Calculations on MnPbSeTe (space group P4mm) with rVV10 (remark: not the ground state) yield a mean atomic volume of 30 Å³ per atom.
With DFT-PBEsol, we obtain for Co2AlGe2 (space group P-3m1) a mean atomic volume of 13 Å³ per atom.
Calculations on Re$_2$S$_2$TeSe (space group Imm2) with DFT-r2SCAN yield a mean atomic volume of 20 Å³ per atom.
Calculations on Pb$_4$MgS$_4$Se (space group R-3m) with DFT-r2SCAN yield a mean atomic volume of 25 Å³ per atom.